* hydroxylated monoclinic HfO2(-111), with 2.3 terminal OH and 2.3 bridging OH per nm², surface O atom (bonded to 3 Hf, and to W of the adsorbate; 1.1 Å below the adsorbate-free surface's top heavy atom) beside intact adsorbed WF6, coverage 0.76 per nm²: r2SCAN+rVV10 O-Hf bond length (min) 2.26 Å, longest O–Hf bond 2.38 Å, O–W bond length to the adsorbate 1.97 Å